Formula  Symmetry  System  Method  Remark  Result
CuIn2GeO6  P-6m2, #187  ε_biax = -1.2% in the (0001) plane  DFT (r2SCAN)  -  lattice constant a 3.396 Å; lattice constant c 11.62 Å; density 6.608 g/cm³; mean distance to the nearest neighbour 1.949 Å; shortest distance from O to its first shell of neighbours 1.816 Å; longest distance from O to its first shell of neighbours 2.097 Å
Cs2AgAuI3Cl3  Amm2, #38  Amm2-ordered, unlike-pair fraction 67%  PBEsol+D3(BJ)  doubtful: it includes the strain energy of another functional's geometry  formation energy -1.07 eV per atom
In2SeS  R3m  -  PET-MAD-S 1.6+D3(BJ) (machine-learned potential)  -  elastic constant C44 10.00 GPa; Poisson's ratio (Hill average) 0.277
Mn2SeTe  Cm  -2% biaxial strain in the (010) plane  DFT (PBEsol)  -  largest spin moment on one atom 3.973 μB; energy relative to the unstrained cell 3.415 meV/atom; mean in-plane stress, positive in tension -1.032 GPa